Calculated properties

Formula	Symmetry	System	Functional	P–Ti nearest-neighbour bond length for charge -1 [Å]	Distance of the P atom from the lattice site, charge -1 [Å]
rhombohedral BaTiO3	R3m	P on O's site	r2SCAN meta-GGA	2.21	0.04